{"compound": "BaAu2In2", "space_group": "I4/mmm", "method": "r²SCAN", "mean Bader basin volume (Ba) [Å³]": 27.2, "mean Bader basin volume (Au) [Å³]": 29.1, "mean Bader basin volume (In) [Å³]": 22.9}
{"compound": "CuAu5", "space_group": "C2/m", "method": "r²SCAN", "colour CIELAB (L*)": 81, "colour CIELAB (a*)": 7, "colour CIELAB (b*)": 11, "colour CIELAB (C*)": 14}
{"compound": "CUBICON-type Na3VP3O9N", "method": "r2SCAN+U", "mean Bader basin volume (Na) [Å³]": 9.2, "mean Bader basin volume (V) [Å³]": 7.8, "mean Bader basin volume (P) [Å³]": 3.0, "mean Bader basin volume (O) [Å³]": 16.7, "mean Bader basin volume (N) [Å³]": 14.6}
{"compound": "AcIF2", "space_group": "P-3m1", "method": "r2SCAN shifted to the HSE06 gap + SOC", "refractive index at 589 nm (across c)": 1.92, "refractive index at 589 nm (along c)": 1.94}
{"compound": "YAgInSn", "space_group": "Pmmm", "method": "r²SCAN", "width of hyperbolic range [eV]": 0.00, "mean interband ε2 from 800 to 2500 nm": 31}
{"compound": "TiPd3In", "space_group": "C2/c", "method": "r²SCAN", "formation energy [eV/atom]": -0.61}
{"compound": "BaScBi2", "space_group": "C2/m", "method": "r2SCAN+rVV10", "elastic constant (C44) [GPa]": 18.1, "elastic constant (C55) [GPa]": 27.3, "elastic constant (C66) [GPa]": 21.1, "elastic constant (C15) [GPa]": -1.7, "elastic constant (C25) [GPa]": 3.4, "elastic constant (C35) [GPa]": -6.2}
{"compound": "fergusonite LaNbO4", "space_group": "C2/c", "method": "r²SCAN", "quadrupole coupling size (Nb) [MHz]": 81.2, "highest NQR line (Nb) [MHz]": 13.5}
{"compound": "Ba2InPaO6", "space_group": "Fm-3m", "method": "r2SCAN shifted to the HSE06 gap + SOC", "onset of direct absorption at 10 per μm [eV]": 6.34, "direct absorption at 589 nm [per μm]": 0.00, "efficiency of an ideal solar cell 0.5 μm thick by direct absorption [%]": 0.0}
{"compound": "Ca12Be17O29", "space_group": "F-43m", "method": "r²SCAN", "distance to the next valence band [eV]": 0.44}
{"compound": "LiMnS2", "space_group": "Pnnm", "method": "r²SCAN", "hole mass (along b) [m_e]": 0.70, "hole mass (along c) [m_e]": 0.93, "hole mass (along a) [m_e]": 2.4}
{"compound": "DyRh3B2", "space_group": "P6/mmm", "method": "r²SCAN", "remark": "4f levels left out", "theoretical band gap [eV]": 0.00}
{"compound": "Cs3NaW2O8", "space_group": "P-3m1", "method": "HSE06", "theoretical band gap [eV]": 6.59}
{"compound": "Sc4ZrIn", "space_group": "Pmmm", "method": "r²SCAN", "quadrupole coupling size (In) [MHz]": 320, "highest NQR line (In) [MHz]": 52.9}
{"compound": "Bi2NiScO6", "space_group": "Pc", "method": "r2SCAN+U", "gap slope with pressure [meV/GPa]": -11.3, "theoretical gap slope with log volume [eV]": 1.58, "theoretical least direct gap slope with log volume [eV]": 1.42, "log moment slope with log volume": 0.86, "hydrostatic bulk modulus [GPa]": 140}
{"compound": "Suzuki phase Na6MnCl8", "method": "r2SCAN+U", "electron density of states mass [m_e]": 13, "effective density of conduction states at 300 K [per cm³]": 1.1e+21, "distance to the next conduction band of its spin [eV]": 0.00, "hole mass [m_e]": 4.4, "hole density of states mass [m_e]": 4.6, "effective density of valence states at 300 K [per cm³]": 2.5e+20}
{"compound": "η-Hf3N2", "space_group": "R-3m", "method": "r²SCAN", "formation energy [eV/atom]": -1.61}
{"compound": "La6Ag2Au", "space_group": "P-3m1", "method": "r²SCAN", "mean Bader basin volume (La) [Å³]": 29.0, "mean Bader basin volume (Ag) [Å³]": 33.3, "mean Bader basin volume (Au) [Å³]": 33.6}
{"compound": "Y3AgGeS7", "space_group": "P63", "method": "r²SCAN", "electron mass (in the ab plane) [m_e]": 1.2, "electron mass (along c) [m_e]": 0.57}
{"compound": "C2H8Cl3MnN", "space_group": "P21/c", "method": "r2SCAN+rVV10", "bulk modulus [GPa]": 18}
{"compound": "LaSiO3F", "space_group": "P-62c", "method": "r²SCAN", "distance to the next conduction band [eV]": 0.00, "hole mass [m_e]": 2.6, "hole density of states mass [m_e]": 5.1, "effective density of valence states at 300 K [per cm³]": 2.9e+20, "distance to the next valence band [eV]": 0.00}
{"compound": "Ag5NiCl12", "space_group": "C2/m", "method": "r2SCAN+U+rVV10", "magnetisation [T]": 0.028}
{"compound": "C12H13N3S", "space_group": "P-1", "method": "r2SCAN+rVV10", "nearest neighbours (C–H) [Å]": 1.08, "nearest neighbours (N–N) [Å]": 1.30, "nearest neighbours (C–C) [Å]": 1.35, "nearest neighbours (C–N) [Å]": 1.35, "nearest neighbours (C–S) [Å]": 1.75}
{"compound": "ThSi2-type plutonium disilicide", "method": "r²SCAN", "elastic constant (C11) [GPa]": 151, "elastic constant (C12) [GPa]": 59.6, "elastic constant (C13) [GPa]": 67.9, "elastic constant (C33) [GPa]": 187, "elastic constant (C44) [GPa]": 63.1, "elastic constant (C66) [GPa]": 82.0}
{"compound": "Sc4AuZnGa2", "space_group": "R-3m", "method": "r²SCAN", "plasma frequency [eV]": 3.36, "rms Fermi velocity [×10⁵ m/s]": 3.77, "resistivity times mean free path [×10⁻¹⁶ Ω m²]": 17.9, "lowest plasma frequency [eV]": 3.20, "highest plasma frequency [eV]": 3.44, "resistivity times mean free path along best axis [×10⁻¹⁶ Ω m²]": 17.3}
{"compound": "ordered Ba0.5Ca0.5Hf0.5Zr0.5O3", "space_group": "F-43m", "method": "r²SCAN", "theoretical least direct gap with spin-orbit coupling [eV]": 3.95}
{"compound": "LaIr2Zn5", "space_group": "Immm", "system": "193Ir Mössbauer spectrum", "method": "r²SCAN", "isomer shift against Ir metal (Ir) [mm/s]": 1.00}
{"compound": "Sr6Sn2NSe", "space_group": "Fm-3m", "method": "r2SCAN+rVV10", "colour CIELAB (L*)": 66, "colour CIELAB (a*)": -2, "colour CIELAB (b*)": 0.00, "colour CIELAB (C*)": 3}
{"compound": "Pd2Pt3Al2", "space_group": "C2/m", "method": "r²SCAN", "mean Bader charge (Pd) [e]": -0.67, "mean Bader charge (Pt) [e]": -0.95, "mean Bader charge (Al) [e]": 2.09}
{"compound": "Y2H4Se", "space_group": "R-3m", "method": "r²SCAN", "distance to the next valence band [eV]": 1.59}
{"compound": "Ti3TaNi2", "space_group": "P4/mmm", "method": "r²SCAN", "states at Fermi level with spin-orbit coupling [per eV per atom]": 1.00, "cohesive energy with spin-orbit coupling [eV/atom]": 5.32}
{"compound": "Na3DyBr6", "space_group": "R3", "method": "r2SCAN+rVV10", "mean electron effective mass [m_e]": 3.70}